crystal & symmetry & case & method & remark & work function Φ [eV] \\
\hline
Fe2 Ge2 Y1 & I4/mmm, #139 & (100) surface plane, 7.9 Å film & DFT-HSE06 & doubtful & 4.23 \\
Mo1 Si2 W1 & P4mm, #99 & (110) surface plane, 8.9 Å film & HSEsol & - & 4.61 \\
VP4 (vanadium tetraphosphide) & - & (001)-oriented film, about 8 Å thick, with As for the outermost P & MGGAC & - & 5.23 \\
Fe3Al (triiron aluminide) & P6_3/mmc, #194 & (10-11) surface plane, 9.0 Å film & DFT-HSE06 & - & 4.04 \\
AuAgIn4 & P4/mmm & (101) surface, 15.1 Å film & DFT-r2SCAN & - & 4.10 \\
Al3 Pt1 Ru2 & - & (101)-oriented film, about 11 Å thick ({310} on the underlying cubic axes), with Ge for the outermost Al & DFT-r2SCAN & - & 4.37 \\
Al1 Mg3 Zn1 & C2/m, #12 & (100) surface plane, 10.4 Å film & DFT (LDA) & - & 3.53 \\
Sb1 Se2 & P-3m1, #164 & 2D sheet, 3 layers & rev-vdW-DF2 & - & 5.57 \\